## Sr2YAuO6 in Fm-3m
PBEsol results
remark: doubtful
m_h* (harmonic average over directions): 2.073 m_e